Q: What does HSE06 give for a (010) surface slab of Ni2SbSn (roughly 10 angstroms thick, using the ordered phase's crystallographic axes)?
A: The computed VBM–CBM gap is 0.00 eV.

Q: What does HSEsol give for the (110) surface of Cs2Hg3Ge2S8 (space group P-1) (8.0 Å film)?
A: The computed VBM–CBM gap is 2.93 eV.